* niobium pentachloride [Cmcm]: PET-OMat-S (machine-learned potential) (remark: doubtful: it includes the strain energy of another functional's geometry) energy relative to the I4/m structure 324.1 meV/atom
* TiTa₅C₆ [C2/m], ε_biax = -1.5% in the (001) plane: GGA-PBEsol volume 10.6 Å³/atom